1. triclinic MgIn2(BO3)2 in P-1: r2SCAN average Bader volume per Mg atom 4.9 Å³, average Bader volume per In atom 17.0 Å³, average Bader volume per B atom 1.6 Å³, average Bader volume per O atom 14.9 Å³
2. monoclinic C11H18O3S2 in C2: r²SCAN+rVV10 n(C 2p) per atom summed over filled states 2.8, mean energy of the filled carbon 2p states measured from the valence band edge -5.53 eV, n(H 1s) per atom summed over filled states 0.7, mean energy of the filled hydrogen 1s states measured from the valence band edge -5.62 eV, n(O 2p) per atom summed over filled states 4.4, mean energy of the filled oxygen 2p states measured from the valence band edge -4.27 eV
3. orthorhombic BaSrPd2Tl4 in Amm2: r2SCAN N_5d(EF) of Ba in states/(eV·Ba atom) 0.39, N_4d(EF) of Sr in states/(eV·Sr atom) 0.31, N_4d(EF) of Pd in states/(eV·Pd atom) 0.19, N_6s(EF) of Tl in states/(eV·Tl atom) 0.079, N_6p(EF) of Tl in states/(eV·Tl atom) 0.53
4. hexagonal SnNbSe2 in P-6m2: r2SCAN average Bader volume per Sn atom 30.1 Å³, average Bader volume per Nb atom 14.2 Å³, average Bader volume per Se atom 25.4 Å³
5. orthorhombic WNi3Rh4 in Pmma: r2SCAN formation energy -0.06 eV/atom
6. tetragonal Ce2FePt3Si4 in P-4m2: r2SCAN cell volume per atom 17.5 A^3/atom
7. monoclinic Ta4Cr2C3As3 in C2/c: r2SCAN N(EF) including spin-orbit coupling 0.31 per eV per atom
8. tetragonal LiAcAsH in P4/nmm: r2SCAN in-plane (ab) hole effective mass 1.6 m0, hole mass parallel to the c-axis 0.21 m0
9. hexagonal Hf9W4Ni in P6_3/mmc: r2SCAN bulk elastic modulus 154 GPa
10. tetragonal Sc2ZrAgO in P4/mmm: r2SCAN bare plasma frequency ωpl 3.17 eV, root-mean-square Fermi velocity 4.01 ×10⁵ m/s, product of resistivity and mean free path 20.2 ×10⁻¹⁶ Ω m², ωp,min 2.55 eV, maximum plasma frequency 4.15 eV, best-axis ρλ 12.5 ×10⁻¹⁶ Ω m²
11. Fe3Co4Ir in P4/mmm: r2SCAN formation energy -0.14 eV/atom
12. CrTa3S6 in P6322: HSE06 calculated energy band gap 0.00 eV; vs experiment: band gap = 0 eV (metallic, no gap)
13. Hf2ZrPt2 in P4/mbm: r2SCAN formation energy -0.93 eV/atom
14. tetragonal Tb2Ni2In in P4/mbm: r2SCAN volume-normalized absorption cross section of a small nanosphere in water (400–700 nm) 18 μm²/μm³, volume-normalized absorption cross section of a small nanosphere in water (700–1350 nm) 5.4 μm²/μm³
15. Cs2Mg2Te2Se in C2/m: r²SCAN+rVV10 average Bader volume per Cs atom 40.3 Å³, average Bader volume per Mg atom 7.2 Å³, average Bader volume per Te atom 59.3 Å³, average Bader volume per Se atom 45.1 Å³
16. monoclinic Cs2LaPuS4 in P2/m: r²SCAN+rVV10 closest Pu–S contact distance 2.83 Å, closest La–S contact distance 2.90 Å, closest Cs–S contact distance 3.48 Å